First-principles data

According to r2SCAN ΔSCF on r2SCAN+rVV10 geometries, a C atom (in C2H6Al; bonded to 3 H and C) of the adsorbed product of the step O-AlEt2* → O-AlHEt* + CH2=CH2 (earlier: AlEt3 monomer binds at O-H and loses Et as C2H6) on α-cristobalite SiO2(101) surface with 4.9 single silanol groups per nm² (adsorbed at a surface density of 0.61 × 10¹⁴ per cm²) (remark: not checked against measurements; the product may have lower forms) has a C 1s core-level shift with respect to C bound to 3 H and one C in gas-phase triethylaluminum of -0.70 eV, an initial-state term of the C 1s core-level shift versus C with 3 H and C neighbours in AlEt3 vapour of -0.10 eV and a final-state component of the C 1s core-level shift (CLS) vs. C bonded to 3 H and C in gas-phase triethylaluminum of -0.60 eV.
According to DD-PBE0 on HSE06 geometries, a complex of titanium replacing hafnium and tin replacing hafnium in monoclinic hafnium(IV) oxide (charge +1, spin 1/2, about C1 symmetry, nucleus: O with 1 Ti at 1.89 Å and 2 Hf at 2.16 to 2.21 Å, 2.58 Å from the atom with the most spin) has a Fermi contact hyperfine coupling a_iso of ¹⁷O of -15.8 MHz, an axial component of the ¹⁷O hyperfine tensor, (A∥ − A_iso)/2 of -16.1 MHz, a C_Q(¹⁷O) of -2.14 MHz and a Voronoi atomic spin population ρ of 0.097 electrons.